Q: What does DFT (r2SCAN) give for SrLa$_{2}$Ru (space group No. 62)?
A: The formation energy is -0.17 eV/atom.

Q: What does r2SCAN+rVV10 give for Cs3CdI5 (space group I4/mcm)?
A: The formation energy is -1.45 eV/atom.

Q: What does r2SCANh give for orthorhombic lanthanum scandium oxide?
A: The formation energy is -3.87 eV/atom.

Task: estimate the r2SCAN+rVV10 result for ScZr2Br2Cl5 (space group C2).
Answer: formation energy -2.07 eV/atom

Q: What does DFT (r2SCAN) give for potassium triiodide (KI$_{3}$) (space group No. 123)?
A: The formation energy is -0.83 eV/atom.
As measured, KI3 (phase not stated) has a formation enthalpy of -78.4 kcal/mol (298 K).

Task: estimate the DFT (r2SCAN) result for NaSrFeH$_{6}$ (space group No. 216).
Answer: formation energy -0.35 eV/atom

Q: What does DFT (r2SCAN) give for NaPt$_{2}$In (space group No. 225)?
A: The formation energy is -0.36 eV/atom.

Q: What does DFT-PBEsol give for TbCuSi (space group No. 194)?
A: The formation energy is -0.71 eV/atom.